Simulation summary

DFT-PBEsol predicts that a 3-atom Au cluster on bare Ta-terminated θ-TaN(0001) (most stable structure located, not reacted with the substrate) (remark: the same calculation in r2SCAN+rVV10 missed its lab check) has an energy released per atom when isolated adatoms aggregate into the cluster (positive if exothermic) of 0.00 eV, a binding energy of one atom to the rest of the adsorbed cluster, relative to an isolated adatom (positive if bound) of 0.02 eV, a per-atom energy with the bulk metal as zero of -0.87 eV and a mean adsorption energy per atom relative to free atoms (positive = exothermic) of 4.60 eV.
RPBE predicts that a 4-atom Ag cluster on Al(111) (lowest form found, unreacted with the surface) (remark: the same calculation in r2SCAN+rVV10 missed its lab check) has an energy released per atom when isolated adatoms aggregate into the cluster (positive if exothermic) of 0.16 eV, a binding energy of one atom to the rest of the adsorbed cluster, relative to an isolated adatom (positive if bound) of 0.20 eV, a per-atom energy with the bulk metal as zero of 0.10 eV, a mean adsorption energy per atom relative to free atoms (positive = exothermic) of 1.92 eV and a ΔE of fission into supported clusters of size 2 and 2 of 0.28 eV.
HSE06+D3(BJ)//r2SCAN+rVV10 predicts that a 2-atom Co cluster on Si(100)-(2×1), with one NH2 and one H on each dimer, and every NH2 on the same side of the row (lowest form found, including any reaction with the surface) (remark: the same calculation in r2SCAN+rVV10 missed its lab check; an atom lies within the surface; it reacts with the surface, and a lower structure may well be missing; the program warned about an electronic state) has an energy released per atom when isolated adatoms aggregate into the cluster (positive if exothermic) of 0.26 eV and a mean adsorption energy per atom relative to free atoms (positive = exothermic) of 2.54 eV.
DFT-PBEsol gives a 3-atom Ru cluster on α-cristobalite SiO2(101) with 4.9 single silanols per nm² (lowest form found, unreacted with the surface) (remark: the same calculation in r2SCAN+rVV10 missed its lab check; may include a change of the surface itself; rests on an intact structure that is metastable against reacting with the surface; the flat form isn't level) an energy released per atom when isolated adatoms aggregate into the cluster (positive if exothermic) of 2.22 eV and a binding energy of one atom to the rest of the adsorbed cluster, relative to an isolated adatom (positive if bound) of 3.65 eV.
r2SCAN+rVV10 gives Pt 3-atom cluster supported on TiN(111) with a complete F layer occupying the next layer of N sites (lowest-energy motif found, surface reactions not excluded) (remark: this method missed its lab check; may include a change of the surface itself; it reacts with the surface, and a lower structure may well be missing; an idealized termination) an energy released per atom when isolated adatoms aggregate into the cluster (positive if exothermic) of 0.77 eV, a per-atom energy with the bulk metal as zero of 1.61 eV and a mean adsorption energy per atom relative to free atoms (positive = exothermic) of 4.50 eV.
HSE06+D3(BJ)//r2SCAN+rVV10 gives Ir_4 cluster adsorbed on a freestanding MoS2 monolayer with a top-side S vacancy concentration of 1/16 (most stable structure located, not reacted with the substrate) (remark: the same calculation in r2SCAN+rVV10 missed its lab check; each separated part has a vacancy of its own) an energy released per atom when isolated adatoms aggregate into the cluster (positive if exothermic) of -0.30 eV and a ΔE of fission into supported clusters of size 2 and 2 of 1.26 eV.
RPBE predicts that In_2 on Ru(0001)-(2×2)-O (0.25 ML, hcp sites) (most stable structure located, not reacted with the substrate) (remark: the same calculation in r2SCAN+rVV10 missed its lab check) has an energy released per atom when isolated adatoms aggregate into the cluster (positive if exothermic) of -0.01 eV, a binding energy of one atom to the rest of the adsorbed cluster, relative to an isolated adatom (positive if bound) of -0.01 eV and a mean adsorption energy per atom relative to free atoms (positive = exothermic) of 2.37 eV.
rev-vdW-DF2 predicts that a cluster of 6 iridium atoms on a bare (10-10)-oriented wurtzite ZnO substrate (most stable structure located, not reacted with the substrate) (remark: the same calculation in r2SCAN+rVV10 missed its lab check; a larger cell may hold a lower, longer shape; rests on an intact structure that is metastable against reacting with the surface; the flat form isn't level) has an energy released per atom when isolated adatoms aggregate into the cluster (positive if exothermic) of 2.51 eV, a binding energy of one atom to the rest of the adsorbed cluster, relative to an isolated adatom (positive if bound) of 3.27 eV, a per-atom energy with the bulk metal as zero of 2.33 eV, a mean adsorption energy per atom relative to free atoms (positive = exothermic) of 5.38 eV, a ΔE of fission into supported clusters of size 4 and 2 of 3.82 eV and a ΔE of fission into supported clusters of size 3 and 3 of 3.87 eV.
RPBE gives Ir cluster with 6 atoms on Ti(0001) (most stable structure located, not reacted with the substrate) (remark: the same calculation in r2SCAN+rVV10 missed its lab check; the slab's magnetism may be an artefact) an energy released per atom when isolated adatoms aggregate into the cluster (positive if exothermic) of -0.10 eV, a per-atom energy with the bulk metal as zero of -1.04 eV, a mean adsorption energy per atom relative to free atoms (positive = exothermic) of 7.57 eV and a ΔE of fission into supported clusters of size 3 and 3 of 0.16 eV.
DFT-PBEsol predicts that a cluster of 4 Ru atoms on the bare (0001) surface of α-Al2O3 (most stable structure located, not reacted with the substrate) (remark: the same calculation in r2SCAN+rVV10 missed its lab check; the flat form isn't level) has an energy released per atom when isolated adatoms aggregate into the cluster (positive if exothermic) of 2.53 eV, a binding energy of one atom to the rest of the adsorbed cluster, relative to an isolated adatom (positive if bound) of 3.95 eV, a per-atom energy with the bulk metal as zero of 3.03 eV, a mean adsorption energy per atom relative to free atoms (positive = exothermic) of 4.74 eV and a ΔE of fission into supported clusters of size 2 and 2 of 3.59 eV.
DFT-PBEsol predicts that a cluster of 3 In atoms on a WSe2 monolayer (most stable structure located, not reacted with the substrate) (remark: the same calculation in r2SCAN+rVV10 missed its lab check) has an energy released per atom when isolated adatoms aggregate into the cluster (positive if exothermic) of 0.50 eV, a binding energy of one atom to the rest of the adsorbed cluster, relative to an isolated adatom (positive if bound) of 0.93 eV and a mean adsorption energy per atom relative to free atoms (positive = exothermic) of 1.47 eV.
r2SCAN+rVV10 predicts that a 4-atom Mo cluster on Ir(111) (lowest form found, unreacted with the surface) (remark: this method missed its lab check; rests on an intact structure that is metastable against reacting with the surface) has an energy released per atom when isolated adatoms aggregate into the cluster (positive if exothermic) of 0.28 eV, a binding energy of one atom to the rest of the adsorbed cluster, relative to an isolated adatom (positive if bound) of 0.16 eV, a per-atom energy with the bulk metal as zero of 0.88 eV, a mean adsorption energy per atom relative to free atoms (positive = exothermic) of 5.11 eV and a ΔE of fission into supported clusters of size 2 and 2 of 1.37 eV.
r2SCAN+rVV10 gives a 5-atom Cu cluster on bare Si0.5Ge0.5(100), with buckled dimers (p(2×2)) (most stable structure located, not reacted with the substrate) (remark: this method missed its lab check; an atom lies within the surface; rests on an intact structure that is metastable against reacting with the surface) an energy released per atom when isolated adatoms aggregate into the cluster (positive if exothermic) of 0.44 eV, a binding energy of one atom to the rest of the adsorbed cluster, relative to an isolated adatom (positive if bound) of 0.50 eV, a per-atom energy with the bulk metal as zero of 0.62 eV, a mean adsorption energy per atom relative to free atoms (positive = exothermic) of 3.52 eV and a ΔE of fission into supported clusters of size 3 and 2 of 0.54 eV.
RPBE predicts that Pt_4 on clean ZrN(100) (most stable structure located, not reacted with the substrate) (remark: the same calculation in r2SCAN+rVV10 missed its lab check) has an energy released per atom when isolated adatoms aggregate into the cluster (positive if exothermic) of 0.28 eV, a per-atom energy with the bulk metal as zero of 0.18 eV, a mean adsorption energy per atom relative to free atoms (positive = exothermic) of 4.65 eV and a ΔE of fission into supported clusters of size 2 and 2 of 1.01 eV.
DFT-PBEsol gives a cluster of 2 W atoms on the 2×1-reconstructed Ge(100) surface with one H adsorbed on each dimer atom (lowest-energy motif found, surface reactions not excluded) (remark: the same calculation in r2SCAN+rVV10 missed its lab check; it reacts with the surface, and a lower structure may well be missing) an energy released per atom when isolated adatoms aggregate into the cluster (positive if exothermic) of 1.09 eV, a per-atom energy with the bulk metal as zero of 2.43 eV and a mean adsorption energy per atom relative to free atoms (positive = exothermic) of 6.71 eV.
r2SCAN+rVV10 predicts that a 3-atom Ru cluster on β-Si3N4(0001) with 6.0 Si-H and 6.0 NH per nm² (lowest-energy motif found, surface reactions not excluded) (remark: this method missed its lab check; it reacts with the surface, and a lower structure may well be missing) has an energy released per atom when isolated adatoms aggregate into the cluster (positive if exothermic) of 1.49 eV, a per-atom energy with the bulk metal as zero of 2.68 eV and a mean adsorption energy per atom relative to free atoms (positive = exothermic) of 3.99 eV.